Calculated properties

DD-PBE0 on HSE06 geometries predicts that Ga substituting for Mg adjacent to Ti substituting for Mg in rock salt magnesium oxide (charge 0, spin 1/2, about C2v symmetry, nucleus: Ti with 6 O at 2.05 to 2.34 Å, part of the defect and with the most spin) (remark: transition-metal guests' couplings missed their lab check; this charge is never the stable one; the orbital term is left out, and may be large) has a dipolar hyperfine constant T for ⁴⁷Ti (A∥ = a_iso + 2T) of 15.6 MHz. rev-vdW-DF2//r2SCAN+rVV10 predicts that the reaction N-H* + Ga(NMe2)3 → N-Ga(NMe2)2* + HNMe2 (first ligand exchange) on GaN(10-10) with NH2 on every surface Ga and H on every surface N, one per atom (0.99 nm² cell) (remark: r2SCAN+rVV10 missed its lab check on barriers) has an activation barrier from the adsorbed state of 0.75 eV, an apparent activation energy (TS relative to the separated reactants) of -0.33 eV and a reverse reaction barrier relative to the adsorbed product state of 0.25 eV. HISS predicts that Mg substituting for Si adjacent to Si on the C site in 4H-silicon carbide (P6_3mc) (on the quasi-cubic site of C and the quasi-cubic site of Si, net spin 1 μB at charge -1 and 0 μB at charge -2) (remark: the pair isn't bound at some charges; such barriers missed their lab check, and real ones can be far lower) has a classical electron-capture energy barrier from the crossing of the configuration-coordinate curves, initial charge -1 of 0.24 eV and an activation barrier for capture of an electron at charge -1, Marcus model of 0.24 eV. optB88-vdW//rev-vdW-DF2 gives the reaction Ir(C2H4)2(acac)* → Ir(C2H4)2* + acac* on Ir(111) precovered with 15.5 Zn per nm² (1.61 nm² cell, acac: acetylacetonate) (remark: the same calculation in rev-vdW-DF2 missed its lab check on clean surfaces' barriers; the barrier may be far too high, as the path may not begin at the reactant's lowest pose; the saddle is mainly another motion than the bond's breaking) an activation energy (Ea) relative to the adsorbed reactant state of 0.69 eV and an ETS − E(gas-phase reactant) of -0.37 eV. r2SCAN with HSE06 band edges gives As substituting for Zn in cubic zinc sulfide a ZPL for capture of a valence-band hole (initial charge state 0) of 1.96 eV, a relaxation energy for hole capture in charge state 0 of 0.82 eV, an avg. phonon energy (h⁺ capture at q = 0) of 18 meV, a lower bound on the HR factor for hole capture at charge 0 of 45.3, a classical NMP hole-capture barrier (initial charge state 0) of 0.39 eV and an emission linewidth at 300 K for hole capture by the 0 charge state of 0.50 eV. DFT-r2SCAN predicts that a single He atom inserted into amorphous Ta36Si14N50 (in one cell, at the most stable site, with nearby atoms N 2.31, Ta 2.34, N 2.35, N 2.44, N 2.45, Ta 2.73 Å away) (remark: a most stable site has a host atom moved to another place, and a lower one may have been missed; a learned potential made the glass) has a vibrational frequency ν_min of He (lowest of 3 modes, fixed host) of 298 cm-1, a rigid-host ν_vib(He) for the middle of the three modes of 348 cm-1 and a vibrational frequency ν_max of He (highest of 3 modes, fixed host) of 557 cm-1. DD-PBE0 on HSE06 geometries predicts that N substituting for O adjacent to Sr substituting for La in hexagonal lanthanum oxide (P-3m1) (charge +3, spin 1/2, on the O site with 4 La at a mean 2.39 Å, about C1 symmetry, nucleus: Sr with 7 O at 2.42 to 2.86 Å and 1 N at 2.66 Å, part of the defect, 2.66 Å from the atom with the most spin) has a spin density integrated over the atom's Voronoi cell of 0.000 electrons. r2SCAN+rVV10 gives Sn-site Al in free-standing SnO single layer a preferred charge state when the Fermi level lies at the middle of the band gap of 1 e. r2SCAN-D4//ωB97X-D3(BJ) gives the pre-reactive complex of the abstraction YCl3 + CH3 → YCl2 + CH3Cl in the gas phase (doublet) (remark: not checked against measurements) a H − H(separated reactants) at 298 K of -50.8 kJ/mol. DFT-r2SCAN predicts that an O atom (bonded to 2 In and 1 Ga; 3.65 Å from the defect) at an O vacancy holding one H (charge +1; as H on metal; the missing O was bonded to 3 In and 1 Ga; nearest metals Ga at 2.0 Å, In at 2.1 Å, In at 2.2 Å, In at 2.4 Å and In at 3.6 Å) in amorphous In-Ga oxide (In:Ga = 3:1) (remark: not checked against measurements; a learned potential made the glass; without the cell's charged background, about 0.2 eV higher per unit of positive charge; with the core hole its sign may differ) has an initial-state oxygen 1s core-electron binding energy minus its mean value in the film without defects of -0.14 eV and an initial-state ΔBE(O 1s) vs. the same atom without the defect of -0.03 eV. DFT-r2SCAN predicts that a Ga atom (bonded to 4 O; 3.81 Å from the defect) at an O vacancy (charge 0; the missing O was bonded to 2 Ga and 1 Zn; nearest metals Zn at 1.3 Å, Ga at 1.6 Å, Ga at 2.8 Å, Ga at 3.2 Å and Ga at 3.5 Å) in amorphous Ga-Zn oxide (Ga:Zn = 2:1) (remark: not checked against measurements; a learned potential made the glass; includes a lasting rearrangement of the glass; with the core hole its sign may differ) has an initial-state gallium 1s core-electron binding energy minus its mean value in the film without defects of 0.24 eV and an initial-state ΔBE(Ga 1s) vs. the same atom without the defect of -0.07 eV. r2SCAN ΔSCF predicts that vanadium substituting for Si in sinoite (disilicon dinitride oxide) (charge +1, atom: O with 1 Si at 1.65 Å and 1 V at 1.73 Å, 1.7 Å from the defect) (remark: such values missed their lab check) has an EB(O 1s) − EB(O 1s, perfect crystal) of 0.31 eV, an O 1s initial-state CLS vs. defect-free bulk of 1.36 eV and a final-state contribution to the O 1s core-level shift relative to the perfect crystal of -1.05 eV. DFT-r2SCAN gives a substitutional C atom adjacent to a substitutional Zn atom in silicon-I (in its lowest form at each charge) a relaxation volume for q = -2, EF at the VBM of -23.1 Å^3, a V_rel (q = -2, EF = CBM) of -17.4 Å^3, a biaxial strain coefficient of the formation energy ((001) plane, tensile strain positive) in charge state -2, Fermi energy at the valence-band maximum of 177 meV/%, a minimum ∂E_form/∂ε over orientations, uniaxial tension along [110] with lateral relaxation, charge state -2, Fermi level at Ev of 75 meV/% and a max ∂E_form/∂ε for [110] uniaxial stress, tension positive, maximum taken over orientations, charge state q = -2, εF = VBM of 90 meV/%. rev-vdW-DF2 predicts that the reaction HI* → H* + I* on Ru(0001) precovered with 1.9 (Cp) per nm² (1.59 nm² cell) (remark: this method missed its lab check on clean surfaces' barriers; any barrier to entering the layer is left out) has an ETS − E(gas-phase reactant) of -0.51 eV. DFT-PBEsol gives the band of the symmetric Si-C stretch of CH3 bonded to Si (mixed with the symmetric Si-O stretch of O bonded to two Si; motion of the slab's own bonds; one mode per cell) at the reacting site after the step O-H* + SiMe3(NC4H8) → O-SiMe2(NC4H8)* + CH4 on Q³ α-cristobalite SiO2(101) surface (4.9 SiOH nm⁻²) (1.6 nm² cell) (remark: not checked against measurements; the product may have lower forms; less sure, as it couples to atoms that were held; rough, from few k-points) an IR band intensity per simulation cell (sum over both field directions parallel to the surface) of 4.0 km/mol. BEEF-vdW on rev-vdW-DF2 geometries predicts that an ordered monolayer of the thiol C7H8S (R-SH → RS* + ½ H2, R = benzyl) on bare Ta(110) (3.72 molecules per nm², 2 per cell) (remark: not checked against measurements; a ring has leant over, and binds through its carbons) has a ΔE_rxn per molecule (vs uncoated surface + gas, negative if favourable) of -2.65 eV. r2SCAN-D4//ωB97X-D3(BJ) gives Si(CH3)2(OH)2 + H2O → Si(CH3)(OH)3 + CH4 (gas-phase protonolysis) a H(products) − H(reactants) at 298 K of -118.3 kJ/mol. r2SCAN+rVV10 gives the reaction O-Ti(OiPr)3* → O-Ti(OH)(OiPr)2* + MeCH=CH2 (alkene elimination; following O-H* + Ti(OiPr)4 → O-Ti(OiPr)3* + iPrOH; the grafted Ti is bonded to one O and one OH of the surface) on hydroxylated anatase TiO2(001), with 4.7 terminal OH per nm² (1.28 nm² cell) (remark: not checked against measurements) an energy of reaction to the separated products of 1.23 eV, a reaction energy to infinitely separated products (best site among those sampled) of 0.82 eV, a reaction energy to the adsorbed products, before desorption of 0.65 eV and a desorption energy E_des (gaseous product) of 0.58 eV. DFT-PBEsol gives bulk diffusion of Sb in Rh (remark: the same calculation in r2SCAN missed its lab check) an Arrhenius activation energy for diffusion, including any point-defect formation term of 3.70 eV. LAK on r2SCAN geometries gives an O atom (of a hydroxyl; neighbours Zn at 1.94 Å (which has 4 O), In at 2.06 Å (5 O); H at 0.987 Å; 0.99 Å from the defect) at interstitial H (charge +1; as a hydroxyl; nearest metals Zn at 2.5 Å, In at 2.7 Å, Zn at 2.7 Å, In at 2.8 Å and In at 3.5 Å) in amorphous In-Ga-Zn-O (In:Ga:Zn = 2:1:2) (remark: such values missed their lab check; a learned potential made the glass; includes a lasting rearrangement of the glass) an electric quadrupole coupling constant C_Q of the O-17 nucleus of 6.53 MHz and an EFG asymmetry parameter η of 0.73. DFT-r2SCAN gives Zr segregant at the coincidence interface between Mo(110) and β-Si3N4(0001) (one solute atom per 1.05 nm², matched at 15:2 surface cells, rotated by 19.5°, Si3N4 strained by 3.6% and 1.5%) (remark: this method missed its lab check; an idealized interface, with no sites tried inside the Si3N4; the fracture surfaces are metastable; the parted face has a broken bond, near which the guest sits; includes a transfer of charge that parted faces wouldn't have) a Rice-Wang embrittlement energy per solute atom, signed negative for embrittlers and positive for cohesion enhancers, solute ending up on the Si3N4 fracture surface of -1.87 eV and an areal change in work of separation caused by the solute (negative if embrittling), solute on the Si3N4 fracture surface of -0.28 J m⁻². r2SCAN with half a core hole predicts that an O atom (neighbours Ga at 1.77 Å (which has 4 O), Zn at 1.88 Å (4 O), Zn at 1.97 Å (4 O)) in amorphous In-Ga-Zn-O (In:Ga:Zn = 2:1:3) (defect-free, quenched sample 2, 1 eV broadening, energy scale calibrated to ZnO's measured peak) (remark: such values missed their lab check; a learned potential made the glass) has a X-ray absorption onset E_onset at the O K edge (0.25 Mb criterion) of 532.58 eV, a center of gravity of the O K-edge absorption from 528 to 548 eV of 539.19 eV, an E_peak (O K-edge XAS, peak 1 of 2) of 537.7 eV and an energy position of oxygen K-edge XANES peak 2 of 2 of 542.2 eV. HSE06 on r2SCAN geometries gives an O atom (bonded to 2 In and 1 Zn; to 2 In and 2 Zn without the defect; 3.00 Å from the defect) at interstitial H (charge -1; as H on metal; nearest metals Zn at 1.7 Å, In at 1.9 Å, Zn at 2.8 Å, Zn at 3.0 Å and Zn at 3.4 Å) in amorphous In-Zn oxide (In:Zn = 2:1) (remark: such values missed their lab check; a learned potential made the glass; usually not the lowest form at this charge; includes a lasting rearrangement of the glass) an electric quadrupole coupling constant C_Q of the O-17 nucleus of 2.89 MHz. ωB97M-V//ωB97X-D3(BJ) gives the reactant complex of the gas-phase abstraction Mo((CH3)3CN)2Cl2 + OH → Mo(CH3C(CH2)(CH3)N)((CH3)3CN)Cl2 + H2O (doublet) (remark: not checked against measurements) a H − H(separated reactants) at 298 K of -117.2 kJ/mol. DFT-r2SCAN gives an O atom (bonded to 4 Zn; 2.74 Å from the defect) at interstitial H (charge -1; as H on metal; nearest metals Zn at 1.6 Å, Zn at 1.7 Å, Zn at 2.4 Å, Zn at 2.4 Å and Zn at 3.0 Å) in amorphous Ga-Zn oxide (Ga:Zn = 1:5) (remark: not checked against measurements; a learned potential made the glass; usually not the lowest form at this charge; without the cell's charged background, about 0.2 eV higher per unit of positive charge; with the core hole its sign may differ) an initial-state oxygen 1s core-electron binding energy minus its mean value in the film without defects of -0.22 eV and an initial-state ΔBE(O 1s) vs. the same atom without the defect of -0.27 eV. r2SCAN+rVV10//rev-vdW-DF2 predicts that the reaction Cu(cyclo[CCH2CH2CHCHCH2CH2CH])* → Cu* + cyclo[CCH2CH2CHCHCH2CH2CH]* on Al/Cu-terminated θ-CuAl2(101) (remark: this method puts whole depositions too far uphill) has a ΔE of reaction with adsorbates at infinite separation of -0.12 eV. ωB97M-V//r2SCAN+rVV10 predicts that the reaction Ga(C2H5)* + F* + C2H6(g) → Ga(C2H5)2* + HF(g) at a top Ga atom (originally bonded to 5 F) on amorphous GaF3 (1.39 nm² cell) (remark: not checked against measurements; a state may be metastable; one site of one small amorphous model) has a reaction energy for uptake of the ligand of 1.79 eV. B3LYP-D4/C-PCM predicts that the first transition state in the aqueous oxidation of the Si-Ge bond of SiH2-Ge on an edge of a ten-atom cage cut from silicon and capped with H, as on a (100) face, with Si elsewhere (a cluster model of SiGe) by HO2⁻ (3 further explicit waters, etchant at 1 mol/L, multistep oxidation; at this point: Si-O forms) has a r(Si–Ge_leaving) of 2.390 angstrom, an imag. freq. (abs. value) of 77 cm-1, a forming Si–O bond distance of 2.267 angstrom and an angle θ between the incipient bond and the bond to the leaving group (LG) of 86 deg. B3LYP-D4/C-PCM predicts that the second transition state in the aqueous cleavage of the Si-O bond of Si(CH3)2(OH)-OSiH3 (a cluster model of a low-k organosilicate) by water (helped by NH3) (3 further explicit waters, etchant at 1 mol/L, associative path; at this point: Si-O breaks) has a r(Si–O_leaving) of 2.208 angstrom and an imag. freq. (abs. value) of 128 cm-1. DFT-HSE06 predicts that Sc substituting for Zr adjacent to Ta substituting for Zr in monoclinic zirconia (P2_1/c) (in its lowest form at each charge) (remark: its two charges lie on unlike sites or axes; not checked against measurements) has a (0/+) charge transition level above the VBM of 0.41 eV, a ∂(ε(+1/0) − E_VBM)/∂P of 1 meV/GPa and a ∂(E_CBM − ε(+1/0))/∂P of -5 meV/GPa. HSE06 on r2SCAN geometries predicts that an O atom (bonded to 1 In, 1 Ga and 1 Zn; 2.57 Å from the defect) at an O vacancy holding one H (charge -1; as H on metal; the missing O was bonded to 2 In and 2 Zn; nearest metals In at 1.7 Å, Zn at 1.9 Å, In at 2.1 Å, Zn at 2.4 Å and Ga at 3.4 Å) in melt-quenched amorphous InGaZnO4 (quench rate 3 K/ps) (remark: such values missed their lab check; a learned potential made the glass; it may ionize in a larger cell; metals trap two of the electrons, and in HSE06 such forms are almost never as stable as charge +1) has an electric quadrupole coupling constant C_Q of the O-17 nucleus of 4.66 MHz. r2SCAN+rVV10 on r2SCAN geometries predicts that the recoil ejection of H from the surface of H-covered Si0.5Ge0.5(100)(2×1) (two H per dimer, one on each atom) (kick 25° from the outward normal at a random open azimuth to the H atom, which has 1 H-Ge bond to the surface and is outermost, 1.22 nm² cell at 0 K) (remark: not checked against measurements) has a single-point removal energy of neutral H with no geometry optimization of 3.18 eV.